Calculated properties

Crystal  Symmetry  System  Method  Remark  E_vac − E_VBM [eV]
Ca2NiWO6  P21/c  (010) surface, ending in O over O, from the bulk band edges  r²SCAN+U  -  6.83
monoclinic yttrium metaphosphate (101̄) surface  P2₁/m  terminated by 2 O over 2 O, from the bulk band edges  r2SCAN  -  8.75
marcasite-type ruthenium diphosphide (010) surface  -  terminated by P over Ru, from the bulk band edges  HSE06  -  6.15
CsTbS2  R-3m  (0001) surface, ending in half a plane of Cs over S, from the bulk band edges  r²SCAN+rVV10  4f levels left out  1.97
K2PdCl4  P4/mmm  (100) surface, ending in half a plane of K over 2 Cl, from the bulk band edges  HSE06  -  5.67
tetragonal Ag₂AlBS₄ (102) surface  I4̄  terminated by 2 S over Ag₂AlBS, from the bulk band edges  r2SCAN  -  6.15
orthorhombic BaGa₂Se₄ (011) surface  Cccm  terminated by 2 Se over BaGa₂, from the bulk band edges  HSE06  -  6.41
Sr2YTaO6  P21/c  (001) surface, ending in O over 2 Sr, from the bulk band edges  r2SCAN  -  4.52
orthorhombic BaIn₂Se₄ (001) surface  Fddd  terminated by a half layer of Ba over Se, from the bulk band edges  HSE06  -  4.74
tetragonal beryllium sulfide (100) surface  P4₂/mnm  terminated by Be over S, from the bulk band edges  r2SCAN  -  6.75
rhombohedral AgCoF₃ (011̄2) surface  R3̄c  terminated by F over Co, from the bulk band edges  r²SCAN+U  -  6.11
monoclinic Ca₂Ti₃O₈ (110) surface  C2/m  terminated by O over O and CaTi, from the bulk band edges  HSE06  -  7.15
AgInTeS  I212121  (101) surface, ending in Ag over S, from the bulk band edges  HSE06  -  5.86
monoclinic Mg₂Ni₃O₈ (001) surface  C2/m  terminated by O over O and 2 Ni, from the bulk band edges  HSE06  -  8.41
alpha-iron tetraphosphide (131) surface  -  terminated by 7 P over 5 P, from the bulk band edges  r2SCAN  -  5.44
rhombohedral ordered Mg₀.₅Hg₀.₅S (011̄8) surface  R3m  terminated by MgS (out of MgHgS₂) over MgHgS₂, from the bulk band edges  r2SCAN  -  6.16